DFT results

Formula  System  Functional  Remark  Result
low-density a-InGaZnO4 (ρ = 4.75 g/cm³)  O atom (bonded to 1 In, 1 Ga and 1 Zn at 1.81 to 2.08 Å), defect-free quenched configuration #1  HSE06 on r2SCAN geometries  such values missed their lab check; a learned potential made the glass  C_Q(¹⁷O) -4.42 MHz
a-In–Ga–Zn–O with cation ratio In:Ga:Zn = 4:2:3  O atom (bonded to 2 In and 2 Zn at 1.98 to 2.27 Å), defect-free quenched configuration #6  r2SCAN with semicore states  such values missed their lab check; a learned potential made the glass  C_Q(¹⁷O) -2.50 MHz
amorphous In-Ga-Zn oxide (In:Ga:Zn = 2:2:1)  O atom (bonded to 3 Ga; 3.28 Å from the defect) at interstitial H (charge +1; as a hydroxyl; nearest metals Ga at 2.2 Å, Ga at 2.5 Å, Ga at 2.7 Å, In at 2.8 Å and Ga at 3.3 Å)  DFT (r2SCAN)  such values missed their lab check; a learned potential made the glass  C_Q(¹⁷O) 4.44 MHz; asymmetry parameter η of the electric field gradient tensor 0.11
a-In–Ga–Zn–O with cation ratio In:Ga:Zn = 2:1:1  O atom (bonded to 1 In, 1 Ga and 1 Zn; 2.93 Å from the defect) at interstitial H (charge -1; as H on metal; nearest metals Ga at 1.8 Å, In at 2.0 Å, Zn at 2.5 Å, In at 3.1 Å and Ga at 3.2 Å)  LAK on r2SCAN geometries  such values missed their lab check; a learned potential made the glass; usually not the lowest form at this charge; the sign means little, as η is near 1  C_Q(¹⁷O) 4.00 MHz
indium zinc oxide (amorphous, 1 In per 1 Zn)  O atom (bonded to 4 Zn; 3.79 Å from the defect) at interstitial H (charge -1; as a hydroxyl; nearest metals In at 2.3 Å, In at 2.7 Å, Zn at 2.8 Å, In at 2.8 Å and Zn at 3.0 Å)  DFT (r2SCAN)  such values missed their lab check; a learned potential made the glass; it may ionize in a larger cell; metals trap two of the electrons, and in HSE06 such forms are almost never as stable as charge +1; includes a lasting rearrangement of the glass  C_Q(¹⁷O) 1.88 MHz; asymmetry parameter η of the electric field gradient tensor 0.60